DFT results

compound	symmetry	system	functional	remark	result
CdMgSe<sub>2</sub>Te<sub>4</sub>Zn<sub>4</sub>	C222	-	DFT-PBEsol	-	lowest optical phonon at the zone centre (negative if imaginary) 40.16 cm⁻¹
Ti2W	I4/mmm	-	PBEsol+DMFT	-	largest lasting moment of a d shell in the paramagnet 0.210 μB; largest instantaneous moment of a d shell 1.631 μB; mass enhancement of the quasiparticles 1.155
As<sub>4</sub>Ga<sub>3</sub>In<sub>2</sub>P	R3m	-	DFT-PBEsol	-	lowest optical phonon at the zone centre (negative if imaginary) 35.43 cm⁻¹
AgAuZr<sub>2</sub>	Cmmm	lattice fixed to that of Zr<sub>2</sub>AuZn	DFT-r2SCAN	without LO-TO splitting	highest zone-center phonon 228 cm-1